{"compound": "Ti3TaSi8", "space_group": "Cm", "method": "GGA-PBEsol", "DOS near EF (about ±0.4 eV) [states/eV per atom]": 0.336}